Simulation summary

| Crystal | System | Method | Remark | Result |
|---|---|---|---|---|
| substrate-free ZrO$_2$ film with a thickness of 4 cation layers, cut parallel to the (101) plane of the polar Pca21 crystal | P$_s$ along c, 1 × (OH⁻ on the + face, H⁺ on the − face) adsorbed per cell of area 37 Å² | r2SCAN+rVV10 | not checked against measurements | cation layer 1–2 spacing change vs. bulk (layer 1 at the positive polar face) -11.7 %; cation layer 2–3 spacing change vs. bulk (layer 1 at the positive polar face) 6.8 %; cation layer 3–4 spacing change vs. bulk (layer 1 at the positive polar face) -12.2 % |
| isolated slab with 6 metal-atom layers built from bulk P42/nmc Hf$_{0.5}$Zr$_{0.5}$O$_2$ in the (001) orientation | indexed on a 3.6 × 3.6 × 5.2 Å cell, Hf and Zr in alternate planes, in-plane lattice relaxed, with areas as cut, bare | r2SCAN+rVV10 | this method missed its lab check; the film left that phase as it relaxed, and what it became depends on the search | interlayer relaxation between cation layers 1 and 2 relative to the bulk (numbered from the surface, averaged over both faces) -5.2 %; interlayer relaxation between cation layers 2 and 3 relative to the bulk (numbered from the surface, averaged over both faces) 5.8 %; interlayer relaxation between cation layers 3 and 4 relative to the bulk (numbered from the surface, averaged over both faces) -5.6 % |
| m-HfO$_2$ (-111) slab in vacuum (P21/c, 6 cation layers) | unpassivated | r2SCAN+rVV10 | this method missed its lab check | interlayer relaxation between cation layers 1 and 2 relative to the bulk (numbered from the surface, averaged over both faces) 0.4 %; interlayer relaxation between cation layers 2 and 3 relative to the bulk (numbered from the surface, averaged over both faces) 0.1 %; interlayer relaxation between cation layers 3 and 4 relative to the bulk (numbered from the surface, averaged over both faces) 0.1 % |
| free-standing Al$_2$O$_3$(100) (θ parent phase, C2/m, thickness of 6 cation layers) | indexed on a 11.8 × 2.9 × 5.6 Å cell, 2×1 cell, with 1 × (O added as a peroxide) on each face per 33 Å² cell | r2SCAN+rVV10 | not checked against measurements | interlayer relaxation between cation layers 1 and 2 relative to the bulk (numbered from the surface, averaged over both faces) 0.3 %; interlayer relaxation between cation layers 2 and 3 relative to the bulk (numbered from the surface, averaged over both faces) -0.9 %; interlayer relaxation between cation layers 3 and 4 relative to the bulk (numbered from the surface, averaged over both faces) 0.0 % |
| substrate-free film of 2 cation layers cut parallel to (0001) from a wurtzite-type ZnO crystal (P63mc) | 2×2 surface unit cell (36 Å²) with 2 each of OH⁻ and H⁺ adsorbed on the positive and negative sides, respectively | r2SCAN+rVV10 | not checked against measurements | cation layer 1–2 spacing change vs. bulk (layer 1 at the positive polar face) 0.7 % |
| freestanding (100)-oriented film of rocksalt MgO (Fm-3m, 8 cation layers thick) | 2×2 cell, with 1 × (3 O replaced by 2 N) on each face per 35 Å² cell | r2SCAN+rVV10 | not checked against measurements | interlayer relaxation between cation layers 1 and 2 relative to the bulk (numbered from the surface, averaged over both faces) 3.9 %; interlayer relaxation between cation layers 2 and 3 relative to the bulk (numbered from the surface, averaged over both faces) 0.5 %; interlayer relaxation between cation layers 3 and 4 relative to the bulk (numbered from the surface, averaged over both faces) 0.2 %; interlayer relaxation between cation layers 4 and 5 relative to the bulk (numbered from the surface, averaged over both faces) 0.0 % |
| free-standing β-Ga$_2$O$_3$ (100) slab (C2/m phase) with 6 cation layers | indexed on a 12.2 × 3.0 × 5.8 Å cell, 2×1 cell, with 1 × (O replaced by 2 F) on each face per 35 Å² cell | r2SCAN+rVV10 | not checked against measurements | interlayer relaxation between cation layers 1 and 2 relative to the bulk (numbered from the surface, averaged over both faces) 0.2 %; interlayer relaxation between cation layers 2 and 3 relative to the bulk (numbered from the surface, averaged over both faces) -0.2 %; interlayer relaxation between cation layers 3 and 4 relative to the bulk (numbered from the surface, averaged over both faces) -0.1 % |